* Nb2Mo2CN3 (Pm, monoclinic): SevenNet-l3i5 (machine-learned potential) (remark: without LO-TO splitting) maximum zone-center phonon frequency (no LO-TO splitting) 665 1/cm
* PbHg2Zn2Se5 (I-4m2, tetragonal): r2SCAN CBM effective mass 0.14 m0
* MgZn5S2Te4 (P3m1): PBEsol elastic tensor component C13 32.15 GPa, elastic tensor component C33 102.1 GPa, elastic tensor component C44 16.18 GPa, ν_VRH 0.322, vL (polycrystal) 4.021 km s⁻¹, S-wave velocity of the polycrystalline material 2.062 km s⁻¹
* Hf2GaN (P63/mmc), +1% uniaxial strain along [1-100]: LDA density of states within about 0.2 eV of the Fermi energy 0.303 states/eV per atom